Simulation summary

Compound  Symmetry  Theory  Theoretical band gap [eV]
NbBiI  No. 156  DFT-PBE  0.0
Ti3V3Al2C4  P3m1  DFT-PBEsol  0.0